First-principles data

harmonic transition-state theory on optB88-vdW//rev-vdW-DF2 run on HI* + Cl* → HCl* + I* on Ru(0001) (remark: the same calculation in rev-vdW-DF2 missed its lab check on barriers) finished: log10 of the backward rate constant in s⁻¹ (300 °C, per site at unit coverages) = 8.3
harmonic transition-state theory on r²SCAN+rVV10//rev-vdW-DF2 run on the reaction H2O* + O* → 2 OH* on Si-terminated NbSi2(10-12) (remark: the same calculation in rev-vdW-DF2 missed its lab check on barriers) finished: log10 of the backward rate constant in s⁻¹ (300 °C, per site at unit coverages) = 5.4